Zr$_4$Rh$_2$N(110) surface (space group Fd-3m, no. 227)
functional: the study of adsorption in HSE06 (starting from r²SCAN's structures)
HSE06 ΔE$_{ads}$(H): -1.125 eV

ZrNiZn4 (space group Pmma), (001) surface
functional: the study of adsorption in HSE06 (starting from r²SCAN's structures)
HSE06 ΔE$_{ads}$(H): -0.94 eV
HSE06 ΔE$_{ads}$(S): -2.89 eV
hydrogen adsorption energy minus sulfur adsorption energy with the HSE06 hybrid functional: 1.95 eV